Computed values

[PBEsol] LiAgTa₂O₆ (R3, No. 146), point defect Cd_{Ag}, on 1 of 4 sublattice sites: lattice constant a = 5.357 Å, length of lattice vector c = 13.84 Å, average bond length at the dopant site (3 nearest neighbors) = 2.208 Å, relative change in volume per atom = 0.365 %
[PBE] Cd₃SSe₂(010) (Imm2, No. 44), 6.4 Å thick film: calculated minimum direct energy gap = 1.637 eV